formula	symmetry	case	theory	remark	result
CrCo3	Pm-3m	-	PET-OMat-S (machine-learned potential)	-	bulk modulus 124 GPa
WP2	C2/m	-	AM05	-	electronic DOS in a window of about ±0.4 eV centered on the Fermi energy 0.320 states/eV per atom
(110) Ni₄PtCo₄ surface	I4/mmm	21.2 Å film	PBEsol	-	workfunction 4.98 eV
Zn₄CdSeTe₄	R3m	-	HSE06	-	formation enthalpy -0.63 eV atom⁻¹
(10-10) Co₂IrTi₃ surface	P-3m1	11.0 Å film	PBEsol	-	workfunction 4.03 eV
HfPtSe3Te	Pm	-	r2SCAN+D3(BJ)	-	a-axis lattice constant 6.304 angstrom; lattice parameter b 3.779 angstrom; lattice constant c 12.44 angstrom; mass density 8.272 g/cm^3; average nearest-neighbor distance ⟨d_NN⟩ 2.582 angstrom; conventional unit cell angle β 90.71 deg
SnGe₆Se₅Te₂	Imm2	-	r2SCAN	-	a-axis lattice constant 3.995 angstrom; lattice parameter b 5.828 angstrom; lattice constant c 30.63 angstrom; mass density 5.610 g/cm^3; average nearest-neighbor distance ⟨d_NN⟩ 2.676 angstrom; average distance between Se and its 6 nearest neighbours 2.947 angstrom
AlLuMgO₄	R3m	-	r2SCAN+D3(BJ)	doubtful	hole effective mass (harmonic mean over directions) 2.037 m0
GaNiZr₄	I422	substitutional Mn impurity at the Ni site (Mn_Ni), 1 in 4	r2SCAN	-	electronic DOS in a window of about ±0.4 eV centered on the Fermi energy 1.058 states/eV per atom; spin polarization around the Fermi energy -0.12 %; net spin magnetic moment per cell 2.263 μB; largest single-site spin moment (m_max) 3.364 μB
Nb₂BGe	P6₃/mmc	neutral Ge vacancy (V_Ge), 32-atom cell, from the pure elements	PBEsol	doubtful	formation energy 2.82 eV
CoFeLaB₂	I-4m2	neutral Fe-on-Co antisite defect (Fe_Co), 25-atom cell	r2SCAN	-	electronic DOS in a window of about ±0.4 eV centered on the Fermi energy 0.660 states/eV per atom
L21 Co₂MnGe	-	substitutional Cd impurity at the Mn site (Cd_Mn), 25% Cd	PBEsol	-	a-axis lattice constant 5.714 angstrom; average of the 8 shortest interatomic distances from the doping site 2.553 angstrom; change in average atomic volume 3.244 %